LuScB$_2$S$_6$ (R-3); PET-OMat-S+D3(BJ) (machine-learned potential); volume 19.6 Å³/atom